We ran GGA-PBEsol on Ta4Mo2Zn3Ga (Amm2) (remark: doubtful: the cell and its end members may not have kept one structure) and found that its ΔH$_{mix}$ relative to Ta$_2$MoGa$_2$ (P4/mbm) and Ta$_2$MoZn$_2$ (P4/mbm) is -23.74 meV atom⁻¹.
We ran SG4 on Ta2MoZnGa (Pmc21) (remark: doubtful: the cell and its end members may not have kept one structure) and found that its ΔH$_{mix}$ relative to Ta$_2$MoGa$_2$ (P4/mbm) and Ta$_2$MoZn$_2$ (P4/mbm) is -34.76 meV atom⁻¹.